First-principles data

NbWCr2 (Fm-3m) by MACE-MPA-0 (machine-learned potential) (remark: without LO-TO splitting) -> top zone-centre optical mode 291 cm-1
ZrTa6C7 (C2/m) by PET-MAD-S 1.6 (machine-learned potential) (remark: without LO-TO splitting) -> top zone-centre optical mode 637 cm-1
FeNiCu2 (P4mm) by EAM (force field) (remark: without LO-TO splitting) -> top zone-centre optical mode 291 cm-1
YFe2C2 (I4/mmm) by PET-OMat-S (machine-learned potential) (remark: without LO-TO splitting) -> top zone-centre optical mode 573 cm-1
Ta8Zn (I4/mmm) by PET-OMAD-S (machine-learned potential) (remark: without LO-TO splitting) -> top zone-centre optical mode 188 cm-1
BaHfBi2O8 (C2/m) by MACE-MPA-0 (machine-learned potential) (remark: without LO-TO splitting) -> top zone-centre optical mode 638 cm-1
Fe2PtAl3 (P4/mmm) by PET-OMat-S (machine-learned potential) (remark: without LO-TO splitting) -> top zone-centre optical mode 354 cm-1
Ca2SnN2 (C2/m) by r2SCAN (remark: without LO-TO splitting) -> top zone-centre optical mode 532 cm-1
Ba4AsO6 (R-3c) by HSE06 (remark: without LO-TO splitting) -> top zone-centre optical mode 472 cm-1
Pt2CoAl2 (I4/mmm) by PET-OMat-S (machine-learned potential) (remark: without LO-TO splitting) -> top zone-centre optical mode 372 cm-1
Ga2AlPAs2 (Imm2), ε_biax = -3% in the (010) plane, all other strains zero by PBEsol (remark: without LO-TO splitting) -> top zone-centre optical mode 450 cm-1
UNi5 (F-43m), ε_biax = +3% in the (001) plane, all other strains zero by PBEsol (remark: without LO-TO splitting) -> top zone-centre optical mode 369 cm-1